When tetragonal ZnHg2BaTe4 (space group I-42m) is calculated with r2SCAN+rVV10, the calculated Eg is 0.00 eV. When orthorhombic SiS (space group Cmcm) is calculated with vdW-DF-cx, the calculated Eg is 0.00 eV. We ran HSE06 on tetragonal MgAs2 (space group I4122) and found that its calculated Eg is 1.49 eV. We ran HSE06 on monoclinic Al13Gd9Ca3Si7O44N4 (space group C2) and found that its calculated Eg is 4.47 eV. We ran r2SCAN+rVV10 on tetragonal CuBiI4 (space group P4122) and found that its calculated Eg is 1.58 eV. We ran HSE06 on trigonal AlScN2 (space group P3m1) and found that its calculated Eg is 4.09 eV. We ran HSE06 on NaLaTi2O6 (space group R32) and found that its calculated Eg is 3.62 eV. When Al2Te3 (space group Cmc21) is calculated with HSE06, the calculated Eg is 2.35 eV. As measured, Al2Te3 (phase not stated) has a band gap of 2.5 eV. We ran HSE06 on Li7Sr8Mg2MnGa8Al14N31 (space group P1) and found that its calculated Eg is 2.98 eV. When hexagonal W3Zn2O8 (space group P63mc) is calculated with HSE06, the calculated Eg is 3.00 eV. When monoclinic ZnPdB2O6 (space group P21/c) is calculated with HSE06, the calculated Eg is 2.21 eV. We ran PBEsol on α-Bi2O3 and found that its calculated Eg is 2.17 eV. When it is measured, the band gap is 2.8 eV (approximate).